DFT results

With PBEsol + Landauer transport, we obtain for substitutional Co on the Al site at the Σ7(321)[-111] symmetric tilt grain boundary in CsCl-type NiAl (3.26 solute atoms/nm²) (remark: the same calculation in r2SCAN missed its lab check on pure metals' clean boundaries; the functionals differ widely on the added resistance; what a magnetic solute adds depends strongly on the functional; may not be converged) a spin-up channel area-specific resistance of 1.45 fΩ m² and a spin-down RA product of 1.83 fΩ m².
With HSE06-D3(BJ)//r2SCAN+rVV10, we obtain for the ligand transfer F* + SiCl2(CH3)2 → Cl* + SiFCl(CH3)2, which hands Cl to the added Ga atom (originally bonded to 6 F) on GaF3(01-12) with an extra GaF3 formula unit (cell area 2.01 nm²) (remark: not checked against measurements; the product has a lower form) a ΔE (separated reactants → separated products) of -0.51 eV.
With HISS, we obtain for C on O's site in α-Al2O3 [R-3c] (net spin 0 μB at charge +6 and 1 μB at charge +5, in a metastable form at charge +5) (remark: it has rearranged away from the named sites; one charge is never the lowest (negative U); the same atoms are lower as another defect; an unsure charge correction) a configuration-coordinate difference ΔQ between the q = +6 and q = +5 equilibrium geometries of 2.88 amu^½ Å and a maximum atomic displacement between charge states +6 and +5 of 0.39 Å.
With r2SCAN + Kubo-Greenwood on PBEsol geometries, we obtain for randomly placed Cl atoms on W sites in W [Im-3m] (12.0 per 100 lattice sites, atoms at rest, averaged over directions) (remark: spin-orbit coupling, which is left out, would probably raise it; the lattice partly rebuilt itself on relaxing) a residual resistivity ρ_0 of 127 μΩ cm and a residual resistivity per unit defect concentration of 11 μΩ cm per % of sites.
With PBE0-D3(BJ)//ωB97X-D3(BJ), we obtain for the gas-phase dissociative electron attachment e⁻ + V(vinyl)4 → V(vinyl)3⁻ (rearranged) + C2H3 (remark: not checked against measurements) a thermochemical threshold at 0 K of 0.98 eV.
Calculations on CH3 on Al/Rh-terminated RhAl(110) with 8.9 preadsorbed C atoms/nm² (A = 1.01 nm²) with optB88-vdW//rev-vdW-DF2 (remark: the same calculation in rev-vdW-DF2 missed its lab check on clean surfaces; the surface itself rearranges; the layer rearranges into a lower form than its reference; the layer has a lower arrangement that the search missed; may include a further rebuilding of the surface; the layer is metastable) yield an adsorbate binding energy (negative = attractive) of -2.85 eV.
Calculations on the surface reaction Si3H8* → SiH3SiHSiH3* + H* on CsCl-type RuSi (110), Ru/Si-terminated, carrying 7.2 Cl per nm² beforehand (A = 0.97 nm²) with optB88-vdW//rev-vdW-DF2 (remark: the same calculation in rev-vdW-DF2 missed its lab check on clean surfaces' barriers; the barrier may be too high, as the path starts above the reactants' lowest state; the surface itself rearranges; the clean surface was searched harder than the layer) yield a change in apparent activation energy relative to the clean surface, both measured from the gas phase of 1.67 eV.
With r²SCAN, we obtain for interstitial P in amorphous Ru46W28N26 (initially placed in the largest voids and relaxed, averaged over sites) (remark: not checked against measurements; a learned potential made the glass; the glass settled further at some sites) an incorporation energy with respect to bulk P of -0.80 eV.